An In atom (with a share of the trapped electrons; neighbours O at 2.08, 2.10 and 2.11 Å; nearest metal In at 2.95 Å; 6.15 Å from the defect) at an O vacancy holding one H (charge -1; as H on metal; the missing O was bonded to 3 In; nearest metals In at 1.9 Å, In at 2.0 Å, In at 2.2 Å, Zn at 3.0 Å and In at 3.1 Å) in InGaZnO4 with an amorphous structure was studied in r2SCAN ΔSCF (remark: not checked against measurements; a learned potential made the glass; it may ionize in a larger cell; metals trap two of the electrons, and in HSE06 such forms are almost never as stable as charge +1; without the cell's charged background, about 0.2 eV higher per unit of positive charge), where its core-level In 3d binding-energy shift (relative to its element's mean in the defect-free film) equals -0.46 eV.
Within HSE06 ΔSCF on r2SCAN geometries, the V_In–Si_In center in bixbyite In2O3 in No. 206 (charge -2, on the In site with 6 O at 2.18 Å and the In site with 6 O at 2.13 to 2.23 Å, atom: In with 6 O at 2.07 to 2.41 Å, 3.3 Å from the defect) (remark: such values missed their lab check, which had only other elements) is found to have a core-level In 3d binding-energy shift (relative to the same site in the perfect crystal) of -0.73 eV and a core-level In 3d binding-energy shift (relative to the mean over In's sites in the perfect crystal) of -0.72 eV.
Within LAK ΔSCF on r2SCAN geometries, an In atom (neighbours O at 2.00, 2.03, 2.09 and 2.12 Å; nearest metal In at 3.16 Å; 2.61 Å from the defect) at an O vacancy (charge +2; the missing O was bonded to 3 In and 1 Zn; nearest metals In at 2.4 Å, Zn at 2.5 Å, In at 2.6 Å, In at 2.6 Å and In at 3.4 Å) in amorphous multicomponent oxide with In, Ga and Zn cations in a mole ratio of 2:1:1 (remark: not checked against measurements; a learned potential made the glass; without the cell's charged background, about 0.2 eV higher per unit of positive charge) is found to have a core-level In 3d binding-energy shift (relative to its element's mean in the defect-free film) of 0.69 eV.
An In atom (with a share of the trapped electrons; neighbours O at 2.10, 2.13 and 2.23 Å; nearest metal Zn at 2.61 Å; 4.19 Å from the defect) at an O vacancy holding one H (charge -1; as H on metal; the missing O was bonded to 3 In and 1 Zn; nearest metals In at 2.2 Å, In at 2.2 Å, Zn at 2.3 Å, In at 2.3 Å and Ga at 3.2 Å) in amorphous multicomponent oxide with In, Ga and Zn cations in a mole ratio of 4:2:3 was studied in r2SCAN ΔSCF (remark: not checked against measurements; a learned potential made the glass; it may ionize in a larger cell; metals trap two of the electrons, and in HSE06 such forms are almost never as stable as charge +1; without the cell's charged background, about 0.2 eV higher per unit of positive charge), where its core-level In 3d binding-energy shift (relative to its element's mean in the defect-free film) equals -0.79 eV.
Within LAK ΔSCF on r2SCAN geometries, an In atom (with a share of the trapped electrons; neighbours O at 2.10, 2.10, 2.12 and 2.13 Å; nearest metal In at 2.93 Å; 2.44 Å from the defect) at an O vacancy (charge 0; the missing O was bonded to 2 In and 1 Ga; nearest metals In at 2.0 Å, In at 2.4 Å, Ga at 2.6 Å, Zn at 3.1 Å and In at 3.8 Å) in amorphous multicomponent oxide with In, Ga and Zn cations in a mole ratio of 1:1:2 (remark: not checked against measurements; a learned potential made the glass) is found to have a core-level In 3d binding-energy shift (relative to its element's mean in the defect-free film) of -0.82 eV.
An In atom (with a share of the trapped electrons; neighbours O at 2.08, 2.14, 2.23 and 2.28 Å; nearest metal In at 2.76 Å; 2.11 Å from the defect) at an O vacancy holding one H (charge -1; as H on metal; the missing O was bonded to 2 In and 1 Zn; nearest metals In at 1.6 Å, In at 2.1 Å, In at 2.2 Å, Zn at 2.6 Å and Zn at 3.1 Å) in amorphous multicomponent oxide with In, Ga and Zn cations in a mole ratio of 3:1:1 was studied in HSE06 ΔSCF on r2SCAN geometries (remark: not checked against measurements; a learned potential made the glass; it may ionize in a larger cell; metals trap two of the electrons, and in HSE06 such forms are almost never as stable as charge +1; without the cell's charged background, about 0.2 eV higher per unit of positive charge), where its core-level In 3d binding-energy shift (relative to its element's mean in the defect-free film) equals -0.44 eV.
An In atom (with a share of the trapped electrons; neighbours O at 2.15, 2.18 and 2.18 Å; nearest metal In at 3.07 Å; 2.86 Å from the defect) at interstitial H (charge -1; as a hydroxyl; nearest metals Zn at 2.4 Å, Zn at 2.5 Å, In at 2.5 Å, Zn at 2.5 Å and In at 2.9 Å) in amorphous multicomponent oxide with In, Ga and Zn cations in a mole ratio of 5:1:6 was studied in HSE06 ΔSCF on r2SCAN geometries (remark: not checked against measurements; a learned potential made the glass; metals trap two of the electrons, and in HSE06 such forms are almost never as stable as charge +1; includes a lasting rearrangement of the glass; without the cell's charged background, about 0.2 eV higher per unit of positive charge), where its core-level In 3d binding-energy shift (relative to its element's mean in the defect-free film) equals -0.47 eV.
The nearest metal to an H on metal at an O vacancy holding one H (charge +1) in amorphous multicomponent oxide with In, Ga and Zn cations in a mole ratio of 3:1:2 was studied in HSE06 ΔSCF on r2SCAN geometries (remark: not checked against measurements; a learned potential made the glass; without the cell's charged background, about 0.2 eV higher per unit of positive charge; some sites aren't minima in HSE06; some sites include a lasting rearrangement of the glass), where its core-level In 3d binding-energy shift (relative to its element's mean in the defect-free film, mean over 9 sites where that is In) equals 0.15 eV, its core-level In 3d binding-energy shift (relative to its element's mean in the defect-free film, lowest of 9 sites where that is In) equals -0.20 eV, its core-level In 3d binding-energy shift (relative to its element's mean in the defect-free film, highest of 9 sites where that is In) equals 0.48 eV, its core-level In 3d binding-energy shift (relative to its element's mean in the defect-free film, mean over the 6 sites where it's bonded to 4 O and 1 H) equals 0.16 eV and its core-level In 3d binding-energy shift (relative to its element's mean in the defect-free film, mean over the 3 sites where it's bonded to 5 O and 1 H) equals 0.14 eV.